Calculated properties

According to r2SCAN+D3, In2Te3 (indium(III) telluride) [Imm2] has an optical permittivity ε_opt of 9.09.

At the PBE+D3 level, anglesite (lead sulfate) [Pnma] (remark: D3 may have made this false) shows an optical permittivity ε_opt of 3.73.

According to PBEsol, rock-salt NaCl [Fm-3m] (on the r2SCAN structure) (remark: on the structure from r²SCAN) has an optical permittivity ε_opt of 2.56. In experiments on it, the electronic permittivity is 2.25 (cubic).

According to HSE06+D3, MgFe2O4 (magnesium ferrite) [Imma] (remark: D3 may have made this false) has an optical permittivity ε_opt of 4.68.